compound  symmetry  theory  r²SCAN average force constant of strontium [N/m]
SrCaSi  Pnma  r²SCAN, harmonic  51